Compound & Symmetry & Case & Method & Remark & Overall reaction energy, normalized per atom removed [eV] \\
\hline
(110) facet of CuCl & - & reaction Cu* + Cl* + 2 pyridine(g) → Cu vacancy + CuCl(py)2(g) (py = pyridine) at a top Cu atom (originally bonded to 3 Cl), 1.60 nm² cell & RPBE//r²SCAN+rVV10 & not checked against measurements; the whole slab distorted, so it may not be the real surface & -0.18 \\
AgCl in its bulk form & Fm-3m & etch reaction AgCl(s) + THF(g) → AgCl(THF)(g) & rev-vdW-DF2//r²SCAN+rVV10 & only r2SCAN+rVV10 has a lab check's verdict & 1.06 \\